Calculated properties

With PBEsol, we obtain for substitutional boron on the nitrogen site (B_N) in NTi (1-in-16 replacement) a density of states N(E) averaged over approximately E_F ± 0.4 eV of 0.396 states/eV per atom.
Calculations on BNi₂ (space group I4/mcm) with WC yield a density of states N(E) averaged over approximately E_F ± 0.4 eV of 0.666 states/eV per atom.
Calculations on O₄VW (space group Pmn2₁) with PBE yield a density of states N(E) averaged over approximately E_F ± 0.4 eV of 0.442 states/eV per atom, a spin polarisation near the Fermi level of 37.51 % and a highest spin moment of any atom of 1.203 μB.
Calculations on substitutional iodine on the selenium site (I_Se) (site 3 of 3) in SSe₃Ta₂ (space group P3m1) (1-in-12 replacement) with LDA (remark: doubtful: the cells may differ in a second way, such as a distortion that only some of them made, so their differences needn't come from the stated change) yield a density of states N(E) averaged over approximately E_F ± 0.4 eV of 0.523 states/eV per atom.
Calculations on neutral oxygen at an interstitial site (Oᵢ) in AsIn₄P₃ (space group R3̄m) (simulation box of 32 atoms) with r2SCAN+rVV10 yield a density of states N(E) averaged over approximately E_F ± 0.4 eV of 0.326 states/eV per atom.
With PBE, we obtain for a neutral missing molybdenum atom (V_Mo) in Mo₂N (space group P6₃/mmc) (simulation box of 24 atoms) a density of states N(E) averaged over approximately E_F ± 0.4 eV of 0.677 states/eV per atom.
Calculations on Al₂Cu (space group Cmcm) with r2SCAN+D4 yield a density of states N(E) averaged over approximately E_F ± 0.4 eV of 0.323 states/eV per atom.
Calculations on MoTe₄Ti (space group P6̄m2) with rev-vdW-DF2 yield a density of states N(E) averaged over approximately E_F ± 0.4 eV of 0.414 states/eV per atom.
With rev-vdW-DF2, we obtain for a neutral tungsten-on-selenium antisite (W_Se) (site 7 of 7) in NbSSe₇W₃ (space group P3m1) (simulation box of 36 atoms) a density of states N(E) averaged over approximately E_F ± 0.4 eV of 0.291 states/eV per atom.
With BLYP, we obtain for InPd₂Sr₂ (space group C2/c) a density of states N(E) averaged over approximately E_F ± 0.4 eV of 0.483 states/eV per atom.
With PBE, we obtain for S substituting for C in rock-salt VC (space group Fm-3m) (1 in 16) a density of states N(E) averaged over approximately E_F ± 0.4 eV of 0.503 states/eV per atom.
Calculations on Cd₂GaNa (space group F4̄3m) with PBE+D3+SOC (remark: doubtful) yield a density of states N(E) averaged over approximately E_F ± 0.4 eV of 0.333 states/eV per atom.
Calculations on Ga₆La (space group P4/nbm) with r2SCAN (remark: doubtful) yield a density of states N(E) averaged over approximately E_F ± 0.4 eV of 0.137 states/eV per atom.
With PBE+D3(BJ), we obtain for a neutral gold-on-lithium antisite (Au_Li) (next to 4 Ge and 4 Li) in AuGeLi₂ (space group F4̄3m) (simulation box of 32 atoms) a density of states N(E) averaged over approximately E_F ± 0.4 eV of 0.235 states/eV per atom.
With AM05, we obtain for a neutral H interstitial in ThB6 (space group Pm-3m) (28-atom cell) a density of states N(E) averaged over approximately E_F ± 0.4 eV of 0.222 states/eV per atom.
Calculations on a neutral missing carbon atom (V_C) (site 1 of 3) in BC₅Li (space group Amm2) (simulation box of 28 atoms) with PBE yield a density of states N(E) averaged over approximately E_F ± 0.4 eV of 0.098 states/eV per atom.